MACE-MPA-0 (machine-learned potential) predicts that substitutional La on the Ba site (La_Ba) in Sn4Pt4Ba3 [I-42m] (1-in-9 replacement) has a substitution energy E_sub of -0.1 eV. DFT-PBEsol predicts that N substituting for O (site 1 of 3) in LiBa5Nb4O15 [R-3m] (1 in 15) has a substitution energy E_sub of 2.9 eV. DFT-PBEsol gives Co substituting for Pt (site 5 of 6) in Pt6Pd4Si5 [C2] (1 in 12) a substitution energy E_sub of 0.6 eV. DFT-PBEsol predicts that substitutional S on the Sb site (S_Sb) in Ca2RaSb2 [P-3m1] (1-in-12 replacement) has a substitution energy E_sub of -1.0 eV. DFT-HSE06 predicts that Cs substituting for Rb in Rb2NaHgF6 [I4/m] (1 in 6) has a substitution energy E_sub of 0.0 eV. OFR2 gives substitutional Ag on the Si site (Ag_Si) in Cr3Si (trichromium silicide) [Pm-3n] (1-in-8 replacement) a substitution energy E_sub of 3.8 eV. DFT-PBEsol gives substitutional Ga on the Ge site (Ga_Ge) (site 7 of 9) in Sn4Ge9Si3 [P1] (1-in-18 replacement) a substitution energy E_sub of 0.0 eV. BEEF-vdW predicts that substitutional O on the C site (O_C) in Zr2ScMgC [P4/mmm] (1-in-6 replacement) (remark: doubtful: it includes the strain energy of another functional's geometry) has a substitution energy E_sub of -4.2 eV. DFT-PBEsol predicts that substitutional Li on the Pd site (Li_Pd) (site 2 of 2) in Sn2Ag3NiPd2 [Pm] (1-in-8 replacement) has a substitution energy E_sub of -0.2 eV. DFT-PBEsol predicts that substitutional Sb on the Te site (Sb_Te) (site 1 of 3) in Hg2MgTe3 [Cc] (1-in-18 replacement) has a substitution energy E_sub of 1.3 eV. DFT-PBEsol gives substitutional Cl on the S site (Cl_S) (4-fold site) in Zr5S8 [R-3m] (1-in-32 replacement) (remark: doubtful) a substitution energy E_sub of 0.4 eV. SOGGA predicts that substitutional Ti on the Zr site (Ti_Zr) in CuZrHf4 [P4/mmm] (1-in-4 replacement) (remark: doubtful: it includes the strain energy of another functional's geometry) has a substitution energy E_sub of 0.2 eV. SCAN+rVV10 gives substitutional Cu on the Ca site (Cu_Ca) (site 2 of 2) in AgScCa2Te4 [P2/m] (1-in-8 replacement) (remark: doubtful: it includes the strain energy of another functional's geometry) a substitution energy E_sub of 4.2 eV. MACE-MPA-0 (machine-learned potential) predicts that substitutional Bi on the Hg site (Bi_Hg) in HgCd3S3Se [R3m] (1-in-4 replacement) has a substitution energy E_sub of 0.4 eV. DFT-HSE06 gives Ge substituting for Ga in AgGaSTe [Cc] (1 in 8) (remark: doubtful: it includes the strain energy of another functional's geometry) a substitution energy E_sub of 2.0 eV. optB88-vdW gives substitutional Y on the Sr site (Y_Sr) in BiAuSr2O6 [C2/m] (1-in-10 replacement) (remark: doubtful: it includes the strain energy of another functional's geometry) a substitution energy E_sub of -2.0 eV.